At the PBE level, the (100) face of VWC in Pmn2₁, no. 31 (film thickness 7.4 Å) shows a WF of 4.24 eV.
At the HSE06 level, the (110) face of TaAs in I4₁md, no. 109 (film thickness 3.6 Å) shows a WF of 4.44 eV.